formula	symmetry	system	theory	remark	result
Ge-doped t-ZrO<sub>2</sub> (P42/nmc, 6.25% Ge on cation sites)	-	epitaxially strained to the (001) plane of the polar phase at +1% biaxial strain, in its own lowest-energy orientation, single Zr<sub>30</sub>Ge<sub>2</sub>O<sub>64</sub> SQS	LDA	not checked against measurements; the tetragonal cell is distorted, and is tetragonal only on average	direction-averaged optical permittivity 5.39
CCCC adsorbed on the Rh (211) facet	-	-	r2SCAN+rVV10//rev-vdW-DF2	the same calculation in rev-vdW-DF2 missed its lab check; the slab's lower magnetic state isn't used	ΔE<sub>form</sub> (ref. CH<sub>4</sub>(g) and H<sub>2</sub>(g)) 6.03 eV
Si<sub>2</sub>N<sub>2</sub>O glass	-	reaction Si-O + H2 → Si-H + H-O of one molecule with one Si-O bond, scissile bond of 1.63 Å chosen to give a low-energy transition structure, attacked Si center bearing 3 O and 1 N, departing O 2-fold coordinated by Si with a bond angle of 120°	PBE0-D3(BJ) on r2SCAN+rVV10 geometries	the same calculation in r2SCAN+rVV10 missed its lab check on reaction energies; a learned potential made the glass; the attacked bond doesn't fully break	ΔE<sub>r</sub> with respect to the isolated gas molecule and the empty glass host (exothermic if < 0) 0.24 eV
SiI3N(C(CH3)(NCH3))(CH3) adsorbed on Si-terminated MnP-type RhSi(011) (axes b < a < c)	-	-	detailed balance with unit sticking on rev-vdW-DF2	this method missed its lab check on binding energies; a lower, chelated state may have been missed	common logarithm of the desorption rate coefficient k<sub>des</sub> in s⁻¹ at 200 °C 5.0; common logarithm of the desorption rate coefficient k<sub>des</sub> in s⁻¹ at 300 °C 7.7; common logarithm of the desorption rate coefficient k<sub>des</sub> in s⁻¹ at 400 °C 9.5
α-cristobalite SiO2(101) with 4.9 Si-H per nm²	-	reaction MoOCl4 → MoOCl4* (with its Mo=O added across a bond of the surface's Si, which opens), 1.63 nm² cell	optB88-vdW//r2SCAN+rVV10	r2SCAN+rVV10 missed its lab check on barriers	surface reaction barrier starting from the adsorbed state 1.50 eV; apparent activation energy relative to the separated reactants 0.88 eV
gaseous SnF(OH)2	-	name: fluorodihydroxotin	ωB97M-V//ωB97X-D3(BJ)	-	change in cation energy upon geometry optimization from the neutral structure -1.03 eV; anion energy change on optimisation from the neutral molecule's geometry -0.77 eV
gas-phase dissociative ionization e⁻ + Zn(allyl)2 → Zn(allyl) + allyl⁺ + 2 e⁻	-	-	CCSD(T)//ωB97X-D3(BJ)	not checked against measurements	0 K thermochemical limit for the reaction 10.59 eV
hydrogen transfer from adsorbed SiHN(CH<sub>3</sub>)<sub>2</sub> to the Si-terminated (10-11) surface of hexagonal MoSi<sub>2</sub> to form adsorbed SiN(CH<sub>3</sub>)<sub>2</sub>	-	-	optB88-vdW//rev-vdW-DF2	the same calculation in rev-vdW-DF2 missed its lab check	E<sub>a</sub> from the adsorbed reactant 0.91 eV
amorphous InGaZnO<sub>4</sub> generated with a cooling rate of 270 K/ps	-	Zn atom (bonded to 4 O at 1.96 to 2.01 Å), quenched sample no. 6, free of defects	r2SCAN with semicore states	such values missed their lab check; a learned potential made the glass	⁶⁷Zn quadrupole coupling C_Q (eQV_zz/h) 25.8 MHz
N occupying the oxygen site in amorphous 2:1:1 In-Ga-Zn oxide	-	original O-site coordination: 1 Ga + 2 In at 1.87, 2.05 and 2.14 Å, respectively	HSE06	a learned potential made the glass; not checked against measurements, and a related check on crystals missed; one site in one model	ΔE<sub>rxn</sub> of O vacancy filling (½N<sub>2</sub> reference, charge 0 → -1, E<sub>F</sub> = E<sub>C</sub>, negative when favored) 0.71 eV; ΔE<sub>rxn</sub> of O vacancy filling (½N<sub>2</sub> reference, charge +2 → -1, E<sub>F</sub> = E<sub>C</sub>, negative when favored) -0.29 eV
the aqueous equilibrium [Hf(H2O)8]⁴⁺ ⇌ [Hf(OH)(H2O)7]³⁺ + H⁺	-	-	r2SCAN-D4/SMD//B3LYP-D4 with no outer waters and a literature proton hydration energy	the same calculation in ωB97M-V/SMD missed its lab check; the method's mean absolute error on like measurements is 4.0 log units	pKa value at 25 °C -7.8
amorphous 5:1:6 indium-gallium-zinc oxide	-	O atom (bonded to 1 In and 3 Zn; 1.70 Å from the defect) at interstitial H (charge +1; as a hydroxyl; nearest metals Zn at 2.2 Å, Zn at 2.3 Å, Zn at 2.4 Å, In at 2.8 Å and In at 2.9 Å)	LAK on r2SCAN geometries	such values missed their lab check; a learned potential made the glass	¹⁷O NMR quadrupolar coupling parameter C_Q -2.95 MHz
W(110) (clean surface)	-	C atom (in C8H10O2Ru; bonded to 2 H, C and Ru; one of 2 alike) of the adsorbed product of the step Ru(dmbd)(CO)3 → Ru(dmbd)(CO)2* + CO* (dmbd = 2,3-dimethylbutadiene), surface coverage 0.88 nm⁻²	RPBE ΔSCF on r2SCAN+rVV10 geometries	its lab check passed, but had no case like this; the product may have lower forms	C 1s BE (vs. E<sub>F</sub>, one-point calibration to experiment) 283.38 eV
gas-phase dissociative electron attachment e⁻ + Si(NMe2)3(OH) → Si(NMe2)2(OH) + NMe2⁻	-	-	ωB97M-V//ωB97X-D3(BJ)	not checked against measurements	0 K thermochemical limit for the reaction 3.89 eV
c-HfO<sub>2</sub> (111) slab in vacuum (Fm-3m, 5 cation layers)	-	at -3% biaxial strain, bare, held to its symmetry	LDA on r2SCAN+rVV10 geometries	not checked against measurements; keeps its phase only while its symmetry is held	γ<sub>surf</sub> (mean of both faces, relative to the equally strained crystal) 1.0 J m⁻²; energy relative to the unstrained bulk monoclinic (P21/c) phase 459.7 meV per cation; vacuum-level difference ΔE<sub>vac</sub> between the two sides (absolute value) 0.00 eV
Pt2Te3	R-3m	r2SCAN structure	r2SCAN	without dispersion, so weakly bound layers or chains may lie too far apart	ballistic conductance per unit area across the (0001) plane 0.145 ×10¹⁵ S/m²; ballistic conductance per unit area across the (10-10) plane 0.292 ×10¹⁵ S/m²; ballistic conductance per unit area across the (11-20) plane 0.288 ×10¹⁵ S/m²; ballistic conductance per unit area across the (10-11) plane 0.293 ×10¹⁵ S/m²
gas-phase reaction CoCl2 → CoCl + Cl	-	-	ωB97M(2)//PBE0-D3(BJ)	-	bond dissociation enthalpy, ΔH_298 404.0 kJ mol⁻¹
bare Cu(111)	-	thiophene adsorbed, 0.88 nm² cell	r2SCAN+rVV10	-	d(S_ads–Cu_surf), shortest 2.48 Å; net Bader charge on the adsorbed molecule 0.05 e
the Ir adatom on fcc Ir(311)	-	in a larger cell of 165 sites, ideal cut	RPBE	the same calculation in r2SCAN missed its lab check	migration energy barrier in the [0-11] direction 0.95 eV; barrier height for migration crosswise to [0-11] 1.50 eV
the Mo adatom on Mo/Si-terminated A15 Mo3Si(211)	-	ideal cut, lowest-energy termination	RPBE	not checked against measurements; this ideal face wouldn't be stable in equilibrium	E<sub>f</sub>,eff (300 °C, stoichiometric bulk reference) 0.78 eV
one Au atom adsorbed on O-covered TiN(111) (1 ML O at the positions of the next N plane)	-	-	transition-state theory on rev-vdW-DF2	the same calculation in r2SCAN+rVV10 missed its lab check on barriers; the adatom is metastable, as it's lower once it enters or rearranges the surface; an idealized termination; the prefactor is assumed, and may be tenfold off	per-path rate constant for hopping in the lowest-barrier direction at 25 °C 3.4e+10 s⁻¹; per-path rate constant for hopping in the lowest-barrier direction at 100 °C 1.2e+11 s⁻¹
NiP3	Im-3	r2SCAN structure	LAK + Boltzmann transport with a constant mean free path	the same calculation in r2SCAN missed its lab check	normal Hall coefficient at 295 K (low field, negative for n-type conduction) 3.13 ×10⁻¹⁰ m³/C
AlSb	F-43m	Be_Al at the ISF on the (111) plane, q = -1	HSE06 on r2SCAN geometries (VASP)	not checked against measurements; uncertain by about 0.005 eV from the potential step across the fault	dopant segregation energy at the site closest to the fault plane, taken from the side of the polar fault with the lower dopant energy, negative values meaning segregation is favored 0.032 eV; dopant segregation energy at the most favorable site near the fault, taken from the side of the polar fault with the lower dopant energy, negative values meaning segregation is favored 0.014 eV
amorphous 1:3:6 indium-gallium-zinc oxide	-	Ga atom (bonded to 4 O at 1.78 to 1.88 Å), quenched sample no. 2, free of defects	r2SCAN	such values missed their lab check; a learned potential made the glass	⁷¹Ga quadrupole coupling C_Q (eQV_zz/h) -19.3 MHz; EFG tensor asymmetry 0.56
CH<sub>3</sub>N(CH)CH<sub>3</sub>* → N(CH<sub>3</sub>)<sub>2</sub>* + CH* on Al-terminated Al<sub>3</sub>Ti(110)	-	-	rev-vdW-DF2	this method missed its lab check	E<sub>a</sub> from the adsorbed reactant 0.58 eV
gas-phase ligand-exchange reaction Ta(CH<sub>3</sub>O)<sub>5</sub> + AlH<sub>3</sub> → TaH(CH<sub>3</sub>O)<sub>4</sub> + AlH<sub>2</sub>(CH<sub>3</sub>O)	-	-	ωB97X-D3(BJ)	-	entropy of reaction at 298 K and 1 bar 26.1 J/(mol K); zero-point vibrational energy contribution to the heat of reaction 5.9 kJ mol⁻¹
amorphous 4:2:3 indium-gallium-zinc oxide	-	O atom (bonded to 4 In; 3.16 Å from the defect) at interstitial H (charge -1; as H on metal; nearest metals In at 1.8 Å, In at 2.2 Å, Zn at 2.4 Å, In at 2.5 Å and In at 3.1 Å)	r2SCAN	such values missed their lab check; a learned potential made the glass; usually not the lowest form at this charge	¹⁷O NMR quadrupolar coupling parameter C_Q 2.53 MHz; EFG tensor asymmetry 0.85
clean Si(111)-2×2 with adatoms	-	reaction Si2H6(g) → Si2H5* + H* (dissociative adsorption; Si2H5 goes to the Si rest atom and H to the Si adatom) at an adatom and the nearest rest atom (bare Si and bare Si), 1.54 nm² cell	rev-vdW-DF2//r2SCAN+rVV10	not checked against measurements	adsorption energy before reaction (negative if bound) -0.38 eV; reaction energy relative to the separated reactants -1.89 eV
CH<sub>3</sub>C on CsCl-type RuSi(110) with mixed Ru/Si termination	-	0.97 nm² surface supercell	rev-vdW-DF2	not checked against measurements	mean formation energy per adsorbate at 1.0 per nm², against CH<sub>4</sub>(g) and H<sub>2</sub>(g) 1.90 eV; mean formation energy per adsorbate at 2.1 per nm², against CH<sub>4</sub>(g) and H<sub>2</sub>(g) 1.88 eV; mean formation energy per adsorbate at 3.1 per nm², against CH<sub>4</sub>(g) and H<sub>2</sub>(g) 1.91 eV; mean formation energy per adsorbate at 6.2 per nm², against CH<sub>4</sub>(g) and H<sub>2</sub>(g) 1.98 eV; mean formation energy per adsorbate at 7.2 per nm², against CH<sub>4</sub>(g) and H<sub>2</sub>(g) 2.01 eV; mean formation energy per adsorbate at 8.2 per nm², against CH<sub>4</sub>(g) and H<sub>2</sub>(g) 2.13 eV
β-Si<sub>3</sub>N<sub>4</sub>(0001) (NH<sub>2</sub>: 6.0 nm⁻², NH: 6.0 nm⁻²)	-	band of the N-H stretch of hydrogen-bonded NH2 bonded to two Si (the lower in wavenumber of 2 such; one mode per cell) at the reacting site before the step N-MoF5* + N2H4 → N-MoF4(NHNH2)* + HF (earlier: MoF6 binds at N-H and loses F as HF; one surface proton had also moved), 1.5 nm² supercell	r2SCAN+rVV10	not checked against measurements	infrared intensity I<sub>⊥</sub> (per cell, field perpendicular to the surface plane) 5.6 km/mol
Si–Ge bond cleavage in SiH<sub>2</sub>(OH)-GeH<sub>3</sub> (a cluster model of SiGe) by OH⁻ in aqueous solution	-	3 additional explicit water molecules, 1 M etchant, associative mechanism	PBE0-D3(BJ)/SMD//B3LYP-D4	this method missed its lab check; the change with temperature is unreliable; ωB97M-V's barriers for Ge and SiGe are far above those from measured etch rates	base-10 logarithm of the per-bond Eyring rate in s⁻¹ at 80 °C and an etchant concentration of 1 mol L⁻¹ 3.1
gas-phase reaction ZrCpCl3 → ZrCl3 + Cp	-	-	rev-vdW-DF2//PBE0-D3(BJ)	not checked against measurements	ΔH_298K of reaction 403.4 kJ mol⁻¹